| formula | system | method | remark | result |
|---|---|---|---|---|
| a 3-atom Mg cluster on Ti(0001) | lowest form found, unreacted with the surface | RPBE | the same calculation in r2SCAN+rVV10 missed its lab check; the slab's magnetism may be an artefact | binding energy per atom relative to isolated adatoms (positive = bound) -0.01 eV; E_(N−1) + E1 − EN (adsorbed clusters and isolated adatom) 0.02 eV; energy per atom relative to the bulk metal -0.29 eV; average binding energy per atom of the supported cluster, free-atom reference (positive = bound) 1.63 eV |
| Al_3 cluster on TiN(111) with F at 100% of the next-layer N sites | putative global minimum, unreacted with the surface | r²SCAN+rVV10 | this method missed its lab check; the intact adatom is only metastable; rests on an intact structure that is metastable against reacting with the surface; an idealized termination | binding energy per atom relative to isolated adatoms (positive = bound) 0.49 eV; E_(N−1) + E1 − EN (adsorbed clusters and isolated adatom) 1.29 eV |
| 3-atom Sn cluster on H-terminated Ru(0001), H in fcc sites at full monolayer coverage | putative global minimum, unreacted with the surface | RPBE | the same calculation in r2SCAN+rVV10 missed its lab check; includes the adatoms' reaction with the surface's H; a cluster reacted with the surface in this method | binding energy per atom relative to isolated adatoms (positive = bound) 0.00 eV; E_(N−1) + E1 − EN (adsorbed clusters and isolated adatom) -0.03 eV |
| Ru_2 on hydroxylated monoclinic HfO₂(-111), terminal OH density 2.3 nm⁻², bridging OH density 2.3 nm⁻² | putative global minimum, unreacted with the surface | rev-vdW-DF2 | the same calculation in r2SCAN+rVV10 missed its lab check; the intact adatom is only metastable; rests on an intact structure that is metastable against reacting with the surface | binding energy per atom relative to isolated adatoms (positive = bound) 0.64 eV; E_(N−1) + E1 − EN (adsorbed clusters and isolated adatom) 1.28 eV |